Within DFT (r2SCAN), ZnAu6Mn in Cmcm is found to have a crystallographic density Dx of 16.06 g cm⁻³, an E_compound − E_competing phases of 22 meV atom⁻¹, a cohesive energy Ec of 3.33 eV per atom and a density of states at the Fermi level of 0.24 per eV per atom.